Computed values

When oxygen vacancy in low-density amorphous InGaZnO₄ (5.53 g/cm³) is calculated with HISS (remark: a learned potential made the glass; not checked against measurements; some of its traps are shallow in r2SCAN, and may ionise in a larger cell), the σ of ε(+2/0) over sites is 0.29 eV, the site-to-site variation (standard deviation) of the +2/0 level, after any energetically favourable hop at each charge is 0.30 eV and the standard deviation among sites of the +2/0 charge transition level, both charge states confined to one site is 0.32 eV.